| Formula | System | Theory | Remark | Result |
|---|---|---|---|---|
| bare monoclinic HfO₂(001) substrate | ordered monolayer of the sulfonic acid C18H38O3S (R-SO3H → RSO3* + H*, R = octadecyl, H* on a surface anion) | BEEF-vdW on rev-vdW-DF2 geometries | not checked against measurements; a small difference, which magnifies errors; at one density or more, includes a rearrangement of the surface | incremental reaction energy per added molecule (2.53 → 3.79 nm⁻², negative if exothermic) -2.7 eV |
| amorphous Al₂O₃ with 7.2 OH per 100 Å² of surface | inhibitor layer of 1,2,4-triazole (bound by triazole + OH* → C2H2N3* + H2O), 1.11 nm² surface unit cell | HSE06-D3(BJ)//r²SCAN+rVV10 | r2SCAN+rVV10 missed its lab check on layers' densities and losses; one patch of a glass that a learned potential made; sensitive to the site; some protons have moved; the slab has a lower form | reaction energy per newly adsorbed molecule as the surface density rises from 0 to 0.9 molecules/nm² -0.68 eV; reaction energy per newly adsorbed molecule as the surface density rises from 0.9 to 1.8 molecules/nm² -0.60 eV |
| unmodified copper (111) | ordered monolayer of the carboxylic acid C5H10O2 (R-COOH → RCOO* + ½ H2, R = butyl) | optB88-vdW on rev-vdW-DF2 geometries | not checked against measurements; a small difference, which magnifies errors | incremental reaction energy per added molecule (3.64 → 4.55 nm⁻², negative if exothermic) -1.2 eV; incremental reaction energy per added molecule (4.55 → 5.21 nm⁻², negative if exothermic) -0.9 eV |
| unmodified tungsten (110) | ordered monolayer of the carboxylic acid C9H18O2 (R-COOH → RCOO* + ½ H2, R = octyl) | rev-vdW-DF2 | not checked against measurements; a small difference, which magnifies errors; at one density or more, a carboxylate has bent over, and binds through its carbon too | incremental reaction energy per added molecule (3.54 → 4.04 nm⁻², negative if exothermic) -1.6 eV; incremental reaction energy per added molecule (4.04 → 4.72 nm⁻², negative if exothermic) -3.0 eV |
| unmodified molybdenum (110) | ordered monolayer of the phosphonic acid C12H11O3P (R-PO(OH)2 → RPO3H* + ½ H2, R = biphenyl-4-yl) | rev-vdW-DF2 | not checked against measurements; a small difference, which magnifies errors | incremental reaction energy per added molecule (3.58 → 4.09 nm⁻², negative if exothermic) -3.5 eV; incremental reaction energy per added molecule (4.09 → 4.77 nm⁻², negative if exothermic) -5.1 eV |
| SiOCH model surface of methylated a-SiO₂ (2.8 Si-CH₃/nm², 1.4 OH/nm²) | inhibitor layer of HCOOH (bound by HCOOH + OH* → CHO2* + H2O), 1.45 nm² surface unit cell | HSE06-D3(BJ)//r²SCAN+rVV10 | r2SCAN+rVV10 missed its lab check on layers' densities and losses; one patch of a glass that a learned potential made; the slab may have a lower form | reaction energy per newly adsorbed molecule as the surface density rises from 0 to 0.7 molecules/nm² 0.08 eV |
| bare Ru(0001) slab | inhibitor layer of ethanol (bound by EtOH → C2H5O* + ½ H2), 1.57 nm² surface unit cell | rev-vdW-DF2//r²SCAN+rVV10 | r2SCAN+rVV10 missed its lab check on layers' densities and losses | reaction energy per newly adsorbed molecule as the surface density rises from 0 to 0.6 molecules/nm² -1.01 eV; reaction energy per newly adsorbed molecule as the surface density rises from 0.6 to 1.3 molecules/nm² -0.91 eV; reaction energy per newly adsorbed molecule as the surface density rises from 1.3 to 1.9 molecules/nm² -0.89 eV; reaction energy per newly adsorbed molecule as the surface density rises from 1.9 to 2.5 molecules/nm² -0.86 eV; reaction energy per newly adsorbed molecule as the surface density rises from 2.5 to 3.8 molecules/nm² -0.78 eV; reaction energy per newly adsorbed molecule as the surface density rises from 3.8 to 4.4 molecules/nm² -0.79 eV |